Within DD-r²SCANH with spin-orbit coupling, Mg15S32SnZn16 (space group #119) is found to have a theoretical band gap of 2.70 eV.
Na2Ni(CN)4·3H2O (space group P-1) was studied in r2SCAN, where its theoretical band gap equals 2.42 eV.
Within r2SCAN, Ba3Dy4O9 (space group R32) (remark: 4f levels left out) is found to have a theoretical band gap of 3.81 eV.
Within HSEsol, La6O12W (space group #148) is found to have a theoretical band gap of 4.65 eV.
Within r²SCAN+rVV10, Al2Te6Zn3 (space group #146) is found to have a theoretical band gap of 2.16 eV.
CSY2 (space group #194) was studied in HSE06, where its theoretical band gap equals 0.67 eV.
Within G0W0 with spin-orbit coupling, ScSbTe3 (space group R3m) is found to have a theoretical band gap of 0.50 eV.
Within HSE06, CuSScTe (space group #156) is found to have a theoretical band gap of 1.16 eV.
Co8Mn3Si5 (space group #221) was studied in r2SCAN, where its theoretical band gap equals 0.00 eV.
Within HSE06, CdCuGaS3 (space group #20) is found to have a theoretical band gap of 1.88 eV.
Within r²SCANh, Bi7GaO44Ti16 (space group #1) is found to have a theoretical band gap of 3.46 eV.
Within HSE06, Ag2GaInO4 (space group #164) is found to have a theoretical band gap of 1.77 eV.